First-principles data

potassium dysprosium sulfide KDyS2 (R-3m, rhombohedral), N_S by r²SCAN+rVV10 with HSE06 band edges → ZPL position for electron capture by a center of charge 0 2.41 eV, reorganization energy for electron capture by the q = 0 defect 0.82 eV, mean phonon energy of the q → q − 1 electron-capture transition with q = 0 25 meV, S (Huang–Rhys, lower bound) for e⁻ capture at q = 0 33.5, classical barrier height E_b for radiationless electron capture at defect charge 0 0.77 eV, E_em (radiative e⁻ capture, initial charge 0) 1.59 eV
calcium zinc oxide CaZn3O4 (Cm, monoclinic), Li_Zn, 2a (0.24, 0, 0.89) by r²SCAN with HSE06 band edges → ZPL position for electron capture by a center of charge 0 2.10 eV, reorganization energy for electron capture by the q = 0 defect 0.63 eV, mean phonon energy of the q → q − 1 electron-capture transition with q = 0 47 meV, S (Huang–Rhys, lower bound) for e⁻ capture at q = 0 13.4, classical barrier height E_b for radiationless electron capture at defect charge 0 0.85 eV, E_em (radiative e⁻ capture, initial charge 0) 1.46 eV
Sb4(P2Se6)3 (P21/c, monoclinic), N_Se, 4e (0.13, 0.15, 0.06) by r²SCAN+rVV10 with HSE06 band edges (remark: further charges may be stable) → ZPL position for electron capture by a center of charge 0 1.83 eV, reorganization energy for electron capture by the q = 0 defect 0.47 eV, mean phonon energy of the q → q − 1 electron-capture transition with q = 0 21 meV, S (Huang–Rhys, lower bound) for e⁻ capture at q = 0 22.4, classical barrier height E_b for radiationless electron capture at defect charge 0 0.97 eV, E_em (radiative e⁻ capture, initial charge 0) 1.35 eV
Ba8Al10O5(BO3)12 (P-1), O vacancy, site 2i at 0.32 0.29 0.09 by r²SCAN with HSE06 band edges → 0–0 transition energy for hole capture starting from charge state +1 3.18 eV, E_rel (h⁺ capture at q = +1) 2.68 eV, average phonon energy ⟨ħω⟩ for hole trapping at a defect of charge +1 73 meV, Huang–Rhys factor (lower bound) for hole capture in the +1 charge state 36.8, classical barrier ΔE_b for non-radiative hole capture in the +1 charge state 0.02 eV
Al4(P2S6)3 (C2, monoclinic), V_P, Wyckoff site 4c, atomic coordinates 0.19, 0.19, 0.17 by r²SCAN+rVV10 with HSE06 band edges (remark: further charges may be stable) → 0–0 transition energy for hole capture starting from charge state 0 1.70 eV, E_rel (h⁺ capture at q = 0) 0.87 eV, average phonon energy ⟨ħω⟩ for hole trapping at a defect of charge 0 26 meV, Huang–Rhys factor (lower bound) for hole capture in the 0 charge state 33.5, classical barrier ΔE_b for non-radiative hole capture in the 0 charge state 0.20 eV, peak emission energy E_em for hole capture at charge 0 (if radiative) 0.83 eV
ZnCN2 (I-42d), Al on Zn's site by r²SCAN with HSE06 band edges (remark: further charges may be stable) → 0–0 transition energy for hole capture starting from charge state 0 3.54 eV, E_rel (h⁺ capture at q = 0) 1.98 eV, average phonon energy ⟨ħω⟩ for hole trapping at a defect of charge 0 91 meV, Huang–Rhys factor (lower bound) for hole capture in the 0 charge state 21.7, classical barrier ΔE_b for non-radiative hole capture in the 0 charge state 0.31 eV, peak emission energy E_em for hole capture at charge 0 (if radiative) 1.56 eV
BaGe2As2 (P42mc), O on As's site by r²SCAN+rVV10 with HSE06 band edges → ZPL position for electron capture by a center of charge 0 0.51 eV, reorganization energy for electron capture by the q = 0 defect 0.23 eV, mean phonon energy of the q → q − 1 electron-capture transition with q = 0 24 meV, classical barrier height E_b for radiationless electron capture at defect charge 0 0.09 eV, E_em (radiative e⁻ capture, initial charge 0) 0.29 eV, PL FWHM (300 K, electron capture, initial charge 0) 0.26 eV
zinc tin oxide Zn2SnO4 (Cmmm, orthorhombic), V_O, 4j, frac. coords. 0 0.28 0.5 by r²SCAN with HSE06 band edges (remark: further charges may be stable) → 0–0 transition energy for hole capture starting from charge state 0 1.75 eV, E_rel (h⁺ capture at q = 0) 0.83 eV, average phonon energy ⟨ħω⟩ for hole trapping at a defect of charge 0 33 meV, Huang–Rhys factor (lower bound) for hole capture in the 0 charge state 24.8, classical barrier ΔE_b for non-radiative hole capture in the 0 charge state 0.26 eV, peak emission energy E_em for hole capture at charge 0 (if radiative) 0.92 eV
Sc(TeO3)F (Pnna, orthorhombic), F_O, 8e (0.06, 0.55, 0.59) by r²SCAN with HSE06 band edges → 0–0 transition energy for hole capture starting from charge state 0 3.11 eV, E_rel (h⁺ capture at q = 0) 1.66 eV, average phonon energy ⟨ħω⟩ for hole trapping at a defect of charge 0 50 meV, Huang–Rhys factor (lower bound) for hole capture in the 0 charge state 32.9, classical barrier ΔE_b for non-radiative hole capture in the 0 charge state 0.32 eV, peak emission energy E_em for hole capture at charge 0 (if radiative) 1.45 eV
Cs3Tb2DyS6 (C2/m), Mg on Dy's site by r²SCAN+rVV10 with HSE06 band edges (remark: further charges may be stable) → ZPL position for electron capture by a center of charge 0 2.35 eV, reorganization energy for electron capture by the q = 0 defect 0.82 eV, mean phonon energy of the q → q − 1 electron-capture transition with q = 0 25 meV, S (Huang–Rhys, lower bound) for e⁻ capture at q = 0 32.6, classical barrier height E_b for radiationless electron capture at defect charge 0 0.71 eV, E_em (radiative e⁻ capture, initial charge 0) 1.53 eV
apatite-type Ba5V3O12F, Cl_O, Wyck. 12i, x/a = 0.09, y/b = 0.35, z/c = 0.58 by r²SCAN with HSE06 band edges (remark: further charges may be stable) → 0–0 transition energy for hole capture starting from charge state 0 3.70 eV, E_rel (h⁺ capture at q = 0) 1.03 eV, average phonon energy ⟨ħω⟩ for hole trapping at a defect of charge 0 73 meV, Huang–Rhys factor (lower bound) for hole capture in the 0 charge state 14.2, classical barrier ΔE_b for non-radiative hole capture in the 0 charge state 1.73 eV, peak emission energy E_em for hole capture at charge 0 (if radiative) 2.67 eV
AgZnPS4 (Pna21, orthorhombic), S_Zn by r²SCAN with HSE06 band edges → ZPL position for electron capture by a center of charge -1 1.29 eV, reorganization energy for electron capture by the q = -1 defect 0.33 eV, mean phonon energy of the q → q − 1 electron-capture transition with q = -1 30 meV, classical barrier height E_b for radiationless electron capture at defect charge -1 0.69 eV, E_em (radiative e⁻ capture, initial charge -1) 0.96 eV, PL FWHM (300 K, electron capture, initial charge -1) 0.33 eV
Ag2CdGeS4 (Pmn21, orthorhombic), V_S, 4b position, fractional coordinates 0.23, 0.83, 0.88 by r²SCAN with HSE06 band edges (remark: further charges may be stable) → ZPL position for electron capture by a center of charge +2 1.03 eV, reorganization energy for electron capture by the q = +2 defect 0.82 eV, mean phonon energy of the q → q − 1 electron-capture transition with q = +2 24 meV, S (Huang–Rhys, lower bound) for e⁻ capture at q = +2 33.8, classical barrier height E_b for radiationless electron capture at defect charge +2 0.01 eV
calcium bismuth selenide Ca2Bi2Se5 (P-3m1, trigonal), V_Bi by r²SCAN+rVV10 with HSE06 band edges (remark: further charges may be stable) → 0–0 transition energy for hole capture starting from charge state 0 1.03 eV, E_rel (h⁺ capture at q = 0) 0.53 eV, average phonon energy ⟨ħω⟩ for hole trapping at a defect of charge 0 13 meV, Huang–Rhys factor (lower bound) for hole capture in the 0 charge state 41.6, classical barrier ΔE_b for non-radiative hole capture in the 0 charge state 0.12 eV, peak emission energy E_em for hole capture at charge 0 (if radiative) 0.50 eV
silver bismuth sulfide AgBiS2 (R-3m, rhombohedral), V_S by r²SCAN with HSE06 band edges (remark: further charges may be stable) → 0–0 transition energy for hole capture starting from charge state +1 0.76 eV, E_rel (h⁺ capture at q = +1) 0.30 eV, average phonon energy ⟨ħω⟩ for hole trapping at a defect of charge +1 20 meV, Huang–Rhys factor (lower bound) for hole capture in the +1 charge state 15.3, classical barrier ΔE_b for non-radiative hole capture in the +1 charge state 0.18 eV, peak emission energy E_em for hole capture at charge +1 (if radiative) 0.46 eV
kesterite Cu2ZnSnSe4, Sb_Sn by HSE06 → 0–0 transition energy for hole capture starting from charge state 0 0.57 eV, E_rel (h⁺ capture at q = 0) 0.22 eV, average phonon energy ⟨ħω⟩ for hole trapping at a defect of charge 0 20 meV, Huang–Rhys factor (lower bound) for hole capture in the 0 charge state 11.1, classical barrier ΔE_b for non-radiative hole capture in the 0 charge state 0.13 eV, peak emission energy E_em for hole capture at charge 0 (if radiative) 0.35 eV
RbBSe3 (P21/c), Cl on Se's site, site 4e at 0.04 0.69 0.86 by r²SCAN+rVV10 with HSE06 band edges → ZPL position for electron capture by a center of charge 0 1.15 eV, reorganization energy for electron capture by the q = 0 defect 0.71 eV, mean phonon energy of the q → q − 1 electron-capture transition with q = 0 27 meV, S (Huang–Rhys, lower bound) for e⁻ capture at q = 0 26.5, classical barrier height E_b for radiationless electron capture at defect charge 0 0.07 eV
LiTaO2 (P63/mmc), O vacancy by r²SCAN with HSE06 band edges → 0–0 transition energy for hole capture starting from charge state -1 1.98 eV, E_rel (h⁺ capture at q = -1) 0.39 eV, average phonon energy ⟨ħω⟩ for hole trapping at a defect of charge -1 64 meV, Huang–Rhys factor (lower bound) for hole capture in the -1 charge state 6.1, classical barrier ΔE_b for non-radiative hole capture in the -1 charge state 1.61 eV, peak emission energy E_em for hole capture at charge -1 (if radiative) 1.59 eV
K3P6N11 (P4132), Si on N's site, site 12d at 0.12 0.2 0.45 by r²SCAN with HSE06 band edges → 0–0 transition energy for hole capture starting from charge state -1 2.80 eV, E_rel (h⁺ capture at q = -1) 0.70 eV, average phonon energy ⟨ħω⟩ for hole trapping at a defect of charge -1 89 meV, Huang–Rhys factor (lower bound) for hole capture in the -1 charge state 7.9, classical barrier ΔE_b for non-radiative hole capture in the -1 charge state 1.57 eV, peak emission energy E_em for hole capture at charge -1 (if radiative) 2.10 eV
gallium aluminum phosphide Ga7AlP8 (F-43m, cubic), Ga_i by r²SCAN with HSE06 band edges (remark: further charges may be stable) → ZPL position for electron capture by a center of charge +2 1.65 eV, reorganization energy for electron capture by the q = +2 defect 0.08 eV, E_em (radiative e⁻ capture, initial charge +2) 1.57 eV, PL FWHM (300 K, electron capture, initial charge +2) 0.15 eV
silver copper aluminum telluride AgCuAl2Te4 (I-4, tetragonal), Te_i by r²SCAN+rVV10 with HSE06 band edges (remark: further charges may be stable) → ZPL position for electron capture by a center of charge +1 1.79 eV, reorganization energy for electron capture by the q = +1 defect 0.15 eV, mean phonon energy of the q → q − 1 electron-capture transition with q = +1 22 meV, classical barrier height E_b for radiationless electron capture at defect charge +1 4.43 eV, E_em (radiative e⁻ capture, initial charge +1) 1.64 eV, PL FWHM (300 K, electron capture, initial charge +1) 0.22 eV
Al4SbAs3 (P-43m, cubic), O_As by r²SCAN+rVV10 with HSE06 band edges → ZPL position for electron capture by a center of charge 0 0.80 eV, reorganization energy for electron capture by the q = 0 defect 0.74 eV, mean phonon energy of the q → q − 1 electron-capture transition with q = 0 26 meV, S (Huang–Rhys, lower bound) for e⁻ capture at q = 0 28.5, classical barrier height E_b for radiationless electron capture at defect charge 0 0.00 eV
MgZn2(AsO4)2 (P21/c), Mg vacancy by r²SCAN with HSE06 band edges (remark: further charges may be stable) → ZPL position for electron capture by a center of charge -1 2.57 eV, reorganization energy for electron capture by the q = -1 defect 1.33 eV, mean phonon energy of the q → q − 1 electron-capture transition with q = -1 58 meV, S (Huang–Rhys, lower bound) for e⁻ capture at q = -1 22.8, classical barrier height E_b for radiationless electron capture at defect charge -1 0.29 eV, E_em (radiative e⁻ capture, initial charge -1) 1.23 eV
strontium magnesium bismuth antimonide Sr2MgBiSb (Cmc21, orthorhombic), O_Sb by r²SCAN+rVV10 with HSE06 band edges → 0–0 transition energy for hole capture starting from charge state 0 0.69 eV, E_rel (h⁺ capture at q = 0) 0.47 eV